| crystal | space group | case | functional | remark | result |
|---|---|---|---|---|---|
| 4H-silicon carbide | - | H at an interstitial site complexed with a substitutional P impurity at the C site (H_i–P_C), ground-state structure at each charge state q | HSE06 | the pair may not be bound; not checked against measurements | transition level (2+/0) above Ev 1.12 eV; pressure coefficient of the (+2/0) charge transition level with respect to the valence band edge -1 meV/GPa; d(EC − ET)/dp, +2/0 level 3 meV/GPa |
| HfO2 | Pca21 | C on O's site next to C on O's site, in its lowest form at each charge | HSE06 | not checked against measurements | donor level (+/0) above Ev 3.47 eV; pressure coefficient of the (+1/0) charge transition level with respect to the valence band edge -4 meV/GPa; d(EC − ET)/dp, +1/0 level 13 meV/GPa |